r²SCAN+rVV10 run on hydroxylated (101) face of α-cristobalite SiO₂ with 4.9 OH nm⁻² present as single silanols, band of the O-H stretch of OH bonded to Hf (the 3rd highest in wavenumber of 3 such; one mode per cell) at the reacting site before the step Hf-O-H* + SiMe3(NMe2) → Hf-O-SiMe3* + HNMe2 (earlier: HfCl4 binds at O-H and loses Cl as HCl, then H2O replaces the grafted group's Cl with OH, releasing HCl (three times)), simulation cell of 1.6 nm² (remark: such values missed their lab check in r2SCAN+rVV10) finished: harmonic frequency = 3807 cm^-1, ν_anh (Morse estimate) = 3623 cm^-1, harmonic wavenumber after deuteration (H → D) = 2771 cm^-1